Relaxed structures from a DFT study of Cu on Si's site at the C core of the Frank partial of vacancy type in SiC (P63mc)

They can include metastable forms and reference structures, such as a clean host or a free molecule. Learned potentials proposed many of the starting structures, and made any amorphous part.

The defect in the dipole's cell (C360CuSi359, charge +1), relaxed in r2SCAN:
720
Lattice="15.9459 -19.0004 0.0069 16.0182 19.0004 0.1043 0 0 12.3107" pbc="T T T"
C 15.936 -9.075 0.033
Si 19.473 -8.43 0.05
Si 10.659 -5.6 0.025
C 21.251 -8.988 0.052
C 14.194 -6.491 0.053
C 19.479 -6.543 0.073
Si 15.98 -5.93 0.07
Si 21.234 -5.86 0.075
C 16.024 -4.059 0.107
C 21.249 -3.995 0.095
C 10.697 -3.734 0.08
Si 17.789 -3.436 0.111
Si 12.531 -3.333 0.111
C 17.86 -1.562 0.15
C 9.027 3.083 0.101
Si 10.741 3.815 0.135
Si 21.247 3.985 0.145
Si 16.031 4.06 0.147
C 10.712 5.66 0.106
Si 7.127 5.77 0.064
C 21.275 5.846 0.105
C 16.011 5.933 0.119
Si 12.469 6.403 0.112
Si 17.771 6.57 0.113
C 7.129 7.673 0.062
C 12.476 8.275 0.092
C 17.769 8.462 0.089
Si 10.665 8.698 0.083
Si 15.994 9.082 0.089
C 10.665 10.577 0.064
C 12.614 -1.5 0.198
Si 16.12 -0.932 0.16
Si 21.352 -0.913 0.15
C 10.986 0.942 0.222
C 16.112 0.932 0.188
Si 14.377 1.557 0.195
Si 19.534 1.551 0.219
C 14.291 3.416 0.153
C 19.49 3.42 0.153
Si 10.883 -0.824 0.253
C 21.27 0.916 0.302
Si 6.388 0.294 1.274
C 25.26 0.46 1.347
C 7.985 -3.374 1.422
C 2.637 -2.902 1.448
Si 4.465 -2.322 1.427
C 4.54 -0.358 1.367
Si 0.798 0.326 1.431
C 16.792 -16.752 1.473
C 18.625 -14.199 1.523
C 13.236 -14.04 1.503
Si 15.034 -13.489 1.515
Si 20.412 -13.511 1.549
C 15.045 -11.572 1.545
C 9.732 -11.107 1.52
Si 13.288 -10.828 1.538
C 7.944 -8.401 1.504
Si 11.516 -8.161 1.542
C 6.157 -5.7 1.482
Si 7.964 -5.274 1.467
Si 24.224 -1.101 1.54
C 30.903 -0.304 1.541
Si 27.188 0.531 1.48
C 6.374 2.296 1.493
Si 2.671 2.882 1.474
C 20.405 -11.583 1.574
Si 18.61 -10.993 1.563
C 18.599 -9.094 1.582
C 13.268 -8.936 1.557
C 23.925 -8.734 1.6
Si 16.83 -8.456 1.579
Si 22.118 -8.297 1.596
C 16.842 -6.567 1.605
C 22.116 -6.43 1.611
C 11.52 -6.28 1.562
Si 18.608 -5.934 1.615
Si 13.338 -5.837 1.593
Si 23.865 -5.704 1.601
C 18.641 -4.061 1.643
C 13.389 -3.984 1.638
C 23.842 -3.885 1.598
Si 15.174 -3.417 1.648
Si 20.392 -3.401 1.642
Si 9.799 -3.07 1.626
Si 25.496 -2.971 1.593
C 29.114 -2.929 1.568
C 27.368 2.519 1.564
Si 29.19 3.025 1.577
Si 8.076 3.344 1.604
Si 23.877 3.795 1.577
C 8.025 5.258 1.627
C 23.933 5.641 1.589
Si 25.755 5.996 1.603
Si 9.781 6.125 1.638
Si 20.415 6.502 1.642
C 9.799 8.004 1.626
Si 7.983 8.391 1.605
C 15.126 8.428 1.632
C 20.417 8.384 1.622
Si 23.994 8.709 1.61
Si 13.334 8.954 1.628
Si 18.655 9.071 1.624
C 13.322 10.852 1.607
C 18.641 10.97 1.606
Si 11.513 11.309 1.601
Si 22.197 11.392 1.604
Si 16.859 11.633 1.604
C 11.498 13.223 1.589
C 16.844 13.557 1.584
Si 13.22 14.094 1.581
Si 18.639 14.167 1.579
Si 14.976 16.757 1.557
C 15.25 -1.549 1.692
C 20.482 -1.542 1.683
Si 13.519 -0.911 1.71
Si 18.723 -0.936 1.692
C 13.517 0.933 1.727
C 18.686 0.928 1.748
Si 16.949 1.564 1.724
C 11.672 3.347 1.688
C 16.892 3.44 1.69
C 22.092 3.356 1.688
Si 13.409 4.001 1.686
Si 18.639 4.054 1.687
C 13.374 5.852 1.656
C 18.64 5.929 1.656
Si 15.128 6.542 1.654
Si 11.766 1.535 1.751
C 9.823 -1.218 1.874
Si 22.164 1.512 1.879
C 8.685 -0.344 2.344
C 7.283 -0.68 2.658
Si 24.479 1.272 2.833
Si 7.138 -2.617 2.921
Si 3.572 0.312 2.933
C 14.046 -16.692 3.007
Si 15.877 -16.097 3.017
C 15.918 -14.173 3.05
Si 12.384 -13.302 3.046
Si 8.848 -7.872 3.044
C 8.834 -5.973 3.024
Si 5.297 -4.986 3.014
C 5.32 -3.048 2.979
C 1.732 -0.325 2.96
C 28.064 -0.269 3.042
C 3.597 2.24 3.005
Si 5.409 2.925 3.031
Si 17.715 -13.554 3.064
C 17.72 -11.636 3.095
C 12.386 -11.389 3.073
Si 15.944 -10.97 3.089
Si 21.265 -10.874 3.123
Si 10.639 -10.58 3.063
C 15.936 -9.075 3.11
C 21.251 -8.988 3.13
C 10.602 -8.689 3.074
Si 14.179 -8.37 3.103
Si 19.472 -8.429 3.127
Si 24.8 -8.03 3.14
C 14.194 -6.49 3.129
C 24.801 -6.16 3.139
Si 15.981 -5.93 3.146
Si 10.663 -5.596 3.101
Si 26.523 -5.26 3.135
Si 22.988 -3.312 3.137
C 26.494 -3.33 3.129
Si 28.16 -2.329 3.101
C 23.15 -1.416 3.111
Si 29.965 0.357 3.076
C 24.699 3.09 3.094
Si 26.545 3.321 3.113
C 5.388 4.879 3.083
C 26.603 5.242 3.137
Si 7.118 5.771 3.145
Si 23.074 6.321 3.14
C 7.126 7.673 3.146
C 23.076 8.195 3.148
C 10.665 10.575 3.142
C 21.301 10.834 3.147
C 15.976 10.984 3.147
Si 14.177 11.559 3.142
Si 19.533 11.571 3.143
C 14.15 13.499 3.123
C 19.518 13.489 3.124
Si 15.93 14.188 3.12
C 15.909 16.119 3.099
Si 17.731 16.748 3.089
C 19.479 -6.542 3.15
Si 21.234 -5.86 3.153
C 16.024 -4.058 3.181
C 21.249 -3.995 3.172
C 10.708 -3.728 3.155
Si 17.789 -3.436 3.187
Si 12.545 -3.346 3.182
C 17.858 -1.562 3.224
Si 16.117 -0.934 3.231
Si 21.352 -0.913 3.227
C 8.988 2.894 3.185
C 14.287 3.413 3.229
C 19.49 3.42 3.23
Si 10.741 3.774 3.217
Si 21.247 3.985 3.223
Si 16.029 4.058 3.224
C 10.691 5.624 3.187
C 21.275 5.846 3.183
C 16.01 5.931 3.197
Si 12.463 6.388 3.19
Si 17.771 6.569 3.191
C 12.471 8.265 3.17
C 17.769 8.461 3.168
Si 10.663 8.696 3.161
Si 21.32 8.944 3.158
Si 15.993 9.08 3.167
C 12.671 -1.515 3.258
Si 10.979 -0.864 3.343
C 11.021 0.921 3.334
C 16.101 0.931 3.257
Si 14.362 1.554 3.262
Si 19.533 1.55 3.295
C 21.27 0.916 3.379
Si 9.228 1.079 3.434
Si 6.304 0.237 4.333
C 4.486 -0.367 4.447
C 25.26 0.459 4.425
Si 7.972 -5.258 4.547
C 8 -3.352 4.492
C 2.626 -2.908 4.529
Si 4.448 -2.327 4.508
Si 0.792 0.325 4.509
C 16.788 -16.753 4.551
C 18.621 -14.199 4.601
C 13.236 -14.041 4.58
Si 15.034 -13.49 4.593
Si 20.406 -13.511 4.627
C 15.044 -11.572 4.622
C 9.732 -11.107 4.598
Si 18.608 -10.993 4.641
Si 13.288 -10.828 4.616
C 13.268 -8.935 4.634
C 7.945 -8.4 4.583
Si 11.516 -8.159 4.62
C 11.521 -6.276 4.639
C 6.164 -5.692 4.559
C 29.113 -2.929 4.645
Si 24.223 -1.101 4.617
C 30.899 -0.305 4.618
Si 27.188 0.531 4.558
C 6.35 2.281 4.557
C 27.368 2.518 4.642
Si 2.666 2.882 4.552
Si 14.974 16.756 4.635
C 20.402 -11.584 4.652
C 18.598 -9.094 4.66
C 23.926 -8.736 4.679
Si 16.83 -8.456 4.656
Si 22.118 -8.298 4.674
C 16.842 -6.566 4.682
C 22.117 -6.431 4.689
Si 18.608 -5.934 4.692
Si 13.34 -5.838 4.671
Si 23.865 -5.704 4.679
C 18.641 -4.061 4.719
C 13.394 -3.986 4.716
C 23.842 -3.885 4.676
Si 15.179 -3.419 4.726
Si 20.392 -3.402 4.719
Si 9.82 -3.033 4.695
Si 25.496 -2.971 4.671
Si 29.19 3.025 4.655
Si 8.037 3.324 4.704
Si 23.877 3.795 4.655
C 8.03 5.228 4.692
C 23.933 5.641 4.667
C 13.372 5.846 4.734
C 18.639 5.929 4.733
Si 25.755 5.996 4.681
Si 9.78 6.113 4.718
Si 15.127 6.54 4.732
Si 20.414 6.502 4.72
C 9.798 7.993 4.703
Si 7.983 8.389 4.682
C 15.124 8.426 4.71
C 20.417 8.384 4.701
Si 23.994 8.71 4.688
Si 13.332 8.949 4.706
Si 18.655 9.071 4.704
C 13.322 10.848 4.684
C 18.64 10.97 4.687
Si 11.513 11.308 4.678
Si 22.201 11.397 4.683
Si 16.858 11.631 4.683
C 11.498 13.222 4.667
C 16.841 13.554 4.663
Si 13.219 14.093 4.659
Si 18.635 14.164 4.658
C 15.265 -1.554 4.77
C 20.482 -1.542 4.759
Si 13.541 -0.916 4.798
Si 18.722 -0.936 4.767
C 13.548 0.926 4.817
C 18.684 0.928 4.821
Si 16.946 1.562 4.797
C 11.674 3.326 4.769
C 16.891 3.438 4.766
C 22.092 3.356 4.766
Si 13.41 3.996 4.764
Si 18.639 4.053 4.764
C 9.954 -1.194 4.906
Si 11.814 1.514 4.861
Si 22.163 1.511 4.957
C 8.775 -0.122 5.125
C 7.338 -0.592 5.635
Si 24.479 1.272 5.911
Si 7.185 -2.54 5.98
C 1.72 -0.326 6.041
Si 3.554 0.307 6.013
C 14.046 -16.693 6.086
Si 15.876 -16.098 6.096
C 15.917 -14.174 6.128
Si 17.714 -13.554 6.143
Si 12.384 -13.302 6.124
Si 10.638 -10.579 6.14
Si 8.849 -7.866 6.121
C 8.836 -5.965 6.102
Si 5.313 -4.963 6.09
C 5.349 -3.011 6.052
C 28.065 -0.269 6.12
C 3.589 2.237 6.083
Si 5.401 2.916 6.109
C 17.719 -11.636 6.173
C 12.386 -11.388 6.15
Si 15.944 -10.97 6.167
Si 21.265 -10.877 6.199
C 15.937 -9.075 6.188
C 21.252 -8.991 6.208
C 10.602 -8.688 6.151
Si 14.18 -8.37 6.181
Si 19.473 -8.43 6.205
Si 24.801 -8.029 6.217
C 14.196 -6.491 6.207
C 19.479 -6.543 6.228
C 24.801 -6.16 6.216
Si 15.981 -5.93 6.225
Si 21.234 -5.86 6.23
Si 10.664 -5.586 6.178
Si 26.523 -5.26 6.212
C 10.709 -3.718 6.229
Si 22.988 -3.312 6.214
C 26.494 -3.33 6.207
Si 28.16 -2.329 6.18
C 23.149 -1.416 6.189
Si 29.965 0.356 6.155
C 24.699 3.09 6.172
Si 26.545 3.321 6.191
C 5.386 4.874 6.157
C 26.603 5.242 6.215
Si 7.12 5.759 6.217
Si 23.074 6.321 6.217
C 7.128 7.663 6.216
C 23.076 8.196 6.225
C 12.47 8.261 6.248
C 17.768 8.461 6.246
Si 10.662 8.693 6.238
Si 21.321 8.946 6.235
Si 15.993 9.079 6.245
C 10.666 10.573 6.219
C 21.303 10.837 6.224
C 15.976 10.983 6.225
Si 14.176 11.557 6.22
Si 19.538 11.578 6.221
C 14.149 13.498 6.201
C 19.529 13.501 6.2
Si 15.929 14.188 6.198
C 15.906 16.118 6.177
Si 17.726 16.747 6.169
C 16.026 -4.059 6.26
C 21.249 -3.995 6.25
Si 17.791 -3.436 6.265
Si 12.55 -3.343 6.261
C 17.865 -1.564 6.303
C 12.69 -1.515 6.343
Si 16.126 -0.935 6.312
Si 21.351 -0.913 6.305
C 16.115 0.929 6.338
Si 14.382 1.552 6.347
C 8.987 2.87 6.263
C 14.29 3.411 6.307
C 19.489 3.419 6.307
Si 10.737 3.759 6.299
Si 21.247 3.985 6.3
Si 16.031 4.057 6.301
C 10.691 5.614 6.264
C 21.275 5.845 6.261
C 16.01 5.93 6.274
Si 12.462 6.384 6.269
Si 17.771 6.569 6.269
Si 10.987 -0.874 6.409
C 11.036 0.916 6.431
Si 19.531 1.55 6.372
C 21.268 0.916 6.455
Si 9.224 1.036 6.543
Si 6.331 0.255 7.4
C 4.495 -0.357 7.513
C 25.26 0.459 7.502
C 16.789 -16.753 7.631
C 6.167 -5.683 7.635
Si 7.972 -5.242 7.621
C 8.002 -3.329 7.565
C 2.633 -2.903 7.604
Si 4.459 -2.313 7.58
Si 0.793 0.325 7.591
Si 27.188 0.531 7.636
C 6.353 2.291 7.636
Si 2.667 2.881 7.633
C 18.622 -14.2 7.678
C 13.236 -14.04 7.658
Si 15.034 -13.49 7.671
Si 20.407 -13.513 7.704
C 15.045 -11.572 7.7
C 20.403 -11.584 7.729
C 9.732 -11.106 7.675
Si 18.608 -10.993 7.718
Si 13.288 -10.827 7.694
C 18.598 -9.094 7.738
C 13.268 -8.935 7.712
Si 16.83 -8.456 7.734
C 7.945 -8.397 7.659
Si 11.517 -8.159 7.696
C 11.522 -6.278 7.713
Si 13.341 -5.839 7.749
Si 25.496 -2.971 7.748
C 29.113 -2.929 7.724
Si 24.223 -1.101 7.695
C 30.9 -0.305 7.699
C 27.368 2.518 7.72
Si 29.19 3.025 7.734
Si 23.877 3.795 7.732
C 23.933 5.641 7.744
C 11.498 13.223 7.744
C 16.844 13.556 7.74
Si 13.219 14.093 7.737
Si 18.64 14.169 7.734
Si 14.975 16.756 7.714
C 23.926 -8.735 7.754
Si 22.118 -8.297 7.751
C 16.842 -6.566 7.761
C 22.117 -6.431 7.766
Si 18.608 -5.934 7.77
Si 23.865 -5.704 7.756
C 18.641 -4.061 7.799
C 13.397 -3.988 7.795
C 23.842 -3.885 7.754
Si 15.182 -3.42 7.806
Si 20.392 -3.402 7.798
Si 9.819 -3.023 7.77
C 20.482 -1.542 7.839
Si 18.722 -0.937 7.848
Si 8.043 3.326 7.78
C 11.681 3.325 7.848
C 16.893 3.438 7.844
C 22.091 3.356 7.843
Si 13.414 3.996 7.842
Si 18.64 4.053 7.842
C 8.031 5.231 7.766
C 13.374 5.847 7.811
C 18.64 5.929 7.811
Si 25.755 5.996 7.758
Si 9.781 6.114 7.794
Si 15.128 6.54 7.809
Si 20.415 6.502 7.797
C 9.799 7.994 7.778
Si 7.984 8.39 7.755
C 15.125 8.426 7.787
C 20.417 8.385 7.777
Si 23.994 8.712 7.765
Si 13.332 8.95 7.783
Si 18.656 9.073 7.78
C 13.322 10.849 7.762
C 18.642 10.973 7.763
Si 11.513 11.309 7.755
Si 22.203 11.403 7.76
Si 16.859 11.633 7.759
C 15.274 -1.555 7.852
Si 13.554 -0.917 7.878
C 13.566 0.926 7.898
C 18.688 0.927 7.902
Si 11.833 1.512 7.942
Si 16.952 1.562 7.879
C 9.946 -1.184 7.977
Si 22.163 1.511 8.034
C 8.771 -0.076 8.213
C 7.301 -0.561 8.747
Si 24.479 1.272 8.988
C 5.352 -3.009 9.128
Si 7.182 -2.526 9.056
C 1.735 -0.324 9.121
Si 3.579 0.31 9.091
C 14.046 -16.692 9.164
Si 15.877 -16.097 9.175
C 15.918 -14.174 9.206
Si 17.716 -13.554 9.222
Si 12.384 -13.302 9.202
C 12.386 -11.388 9.228
Si 15.944 -10.97 9.245
Si 10.638 -10.578 9.217
C 10.602 -8.686 9.228
Si 8.848 -7.865 9.197
C 8.834 -5.964 9.177
Si 10.665 -5.595 9.249
Si 5.314 -4.96 9.166
C 28.065 -0.269 9.199
Si 29.966 0.357 9.234
C 3.598 2.239 9.164
Si 5.412 2.92 9.19
C 24.698 3.09 9.25
C 5.389 4.878 9.234
Si 17.735 16.75 9.246
C 17.72 -11.636 9.251
Si 21.264 -10.873 9.275
C 15.936 -9.074 9.266
C 21.25 -8.987 9.285
Si 14.179 -8.369 9.259
Si 19.472 -8.429 9.283
Si 24.8 -8.029 9.295
C 14.194 -6.49 9.288
C 19.478 -6.542 9.306
C 24.801 -6.16 9.294
Si 15.98 -5.93 9.304
Si 21.234 -5.86 9.308
Si 26.522 -5.26 9.29
C 16.024 -4.058 9.341
C 21.249 -3.995 9.328
C 10.714 -3.732 9.296
Si 17.789 -3.436 9.345
Si 12.552 -3.346 9.338
Si 22.988 -3.312 9.292
C 26.494 -3.33 9.284
Si 28.161 -2.329 9.257
C 23.15 -1.416 9.266
C 9.002 2.893 9.338
Si 26.545 3.321 9.268
C 26.603 5.243 9.293
C 10.695 5.625 9.34
Si 7.116 5.777 9.286
C 21.275 5.846 9.338
Si 23.074 6.321 9.294
Si 12.465 6.389 9.346
Si 17.772 6.57 9.346
C 7.126 7.677 9.286
C 23.076 8.196 9.302
C 12.471 8.265 9.326
C 17.769 8.463 9.323
Si 10.663 8.698 9.314
Si 21.321 8.947 9.311
Si 15.994 9.081 9.322
C 10.666 10.576 9.295
C 21.304 10.839 9.3
C 15.977 10.985 9.302
Si 14.177 11.559 9.296
Si 19.539 11.58 9.298
C 14.151 13.5 9.278
C 19.531 13.503 9.277
Si 15.932 14.19 9.275
C 15.911 16.12 9.255
C 17.862 -1.564 9.385
C 12.693 -1.519 9.418
Si 16.121 -0.935 9.397
Si 21.352 -0.913 9.383
C 16.118 0.93 9.421
Si 14.386 1.553 9.43
C 14.294 3.413 9.386
C 19.489 3.42 9.386
Si 10.747 3.772 9.375
Si 21.247 3.985 9.378
Si 16.033 4.059 9.379
C 16.012 5.932 9.351
Si 10.999 -0.876 9.469
C 11.059 0.912 9.505
C 21.27 0.916 9.534
Si 19.533 1.55 9.452
Si 9.264 1.068 9.613
Si 6.383 0.265 10.476
C 8 -3.34 10.645
C 4.532 -0.357 10.6
C 25.26 0.459 10.58
C 16.792 -16.752 10.708
C 13.236 -14.04 10.736
Si 15.034 -13.489 10.749
C 7.944 -8.4 10.735
C 6.163 -5.688 10.712
Si 7.967 -5.251 10.698
C 2.64 -2.9 10.683
Si 4.47 -2.313 10.659
Si 0.801 0.326 10.668
Si 27.188 0.531 10.714
C 6.376 2.3 10.719
Si 2.672 2.881 10.71
C 18.625 -14.199 10.757
Si 20.413 -13.512 10.783
C 15.045 -11.572 10.778
C 20.406 -11.584 10.807
C 9.732 -11.106 10.753
Si 18.61 -10.993 10.796
Si 13.288 -10.827 10.771
C 18.599 -9.094 10.815
C 13.267 -8.935 10.79
C 23.924 -8.734 10.832
Si 16.83 -8.456 10.812
Si 22.117 -8.296 10.829
Si 11.516 -8.159 10.774
C 16.842 -6.567 10.839
C 22.116 -6.43 10.844
C 11.519 -6.276 10.793
Si 18.608 -5.934 10.848
Si 13.338 -5.836 10.83
Si 23.865 -5.704 10.834
C 23.842 -3.884 10.831
Si 9.826 -3.079 10.837
Si 25.496 -2.971 10.826
C 29.115 -2.928 10.801
Si 24.224 -1.101 10.773
C 30.904 -0.304 10.776
C 27.368 2.519 10.797
Si 29.19 3.025 10.811
Si 23.877 3.795 10.81
C 8.026 5.274 10.827
C 23.933 5.641 10.822
Si 25.755 5.996 10.835
Si 7.983 8.391 10.833
Si 23.994 8.71 10.842
C 13.323 10.852 10.838
C 18.643 10.974 10.84
Si 11.513 11.31 10.833
Si 22.201 11.399 10.837
Si 16.86 11.634 10.837
C 11.498 13.224 10.822
C 16.846 13.558 10.817
Si 13.22 14.094 10.814
Si 18.642 14.171 10.812
Si 14.977 16.757 10.791
C 18.641 -4.061 10.877
C 13.388 -3.983 10.88
Si 15.174 -3.417 10.887
Si 20.392 -3.402 10.876
C 15.254 -1.552 10.937
C 20.483 -1.542 10.917
Si 18.723 -0.936 10.927
C 11.685 3.343 10.923
Si 8.073 3.377 10.86
C 16.892 3.439 10.923
C 22.091 3.356 10.921
Si 13.415 4.004 10.918
Si 18.64 4.054 10.92
C 13.377 5.854 10.889
C 18.64 5.929 10.888
Si 9.785 6.13 10.87
Si 15.13 6.543 10.886
Si 20.415 6.502 10.875
C 9.799 8.006 10.853
C 15.127 8.429 10.864
C 20.417 8.385 10.854
Si 13.334 8.955 10.86
Si 18.656 9.073 10.857
C 9.938 -1.253 11.019
Si 13.523 -0.913 10.969
C 13.56 0.929 10.978
C 18.688 0.928 10.981
Si 11.826 1.53 11.016
Si 16.951 1.563 10.96
Si 22.164 1.512 11.112
C 8.809 -0.263 11.225
C 7.418 -0.572 11.845
Si 24.479 1.272 12.066
C 14.046 -16.692 12.241
Si 5.314 -4.967 12.245
C 5.359 -3.01 12.208
Si 7.199 -2.561 12.16
C 1.743 -0.323 12.198
Si 3.591 0.311 12.166
C 3.604 2.239 12.241
Si 15.878 -16.097 12.251
C 15.918 -14.173 12.283
Si 17.717 -13.554 12.298
Si 12.384 -13.302 12.279
C 17.721 -11.636 12.328
C 12.386 -11.389 12.306
Si 15.945 -10.97 12.322
Si 10.638 -10.58 12.295
C 10.601 -8.688 12.306
Si 14.179 -8.37 12.336
Si 8.847 -7.872 12.274
C 8.83 -5.974 12.254
Si 28.161 -2.329 12.335
C 23.15 -1.416 12.344
C 28.065 -0.268 12.275
Si 29.966 0.357 12.31
Cu 9.085 1.205 12.331
Si 5.42 2.919 12.264
C 24.698 3.09 12.327
Si 26.544 3.321 12.346
C 5.396 4.876 12.315
C 15.912 16.121 12.332
Si 17.736 16.75 12.322
Si 21.267 -10.875 12.354
Si 24.799 -8.029 12.373
C 24.8 -6.16 12.372
Si 26.523 -5.259 12.368
Si 22.988 -3.312 12.37
C 26.494 -3.33 12.362
C 26.603 5.243 12.37
Si 23.074 6.321 12.372
C 23.076 8.195 12.38
Si 21.32 8.944 12.389
C 21.302 10.835 12.377
C 15.976 10.985 12.379
Si 14.177 11.56 12.374
Si 19.538 11.578 12.375
C 14.151 13.501 12.356
C 19.53 13.503 12.356
Si 15.932 14.19 12.352
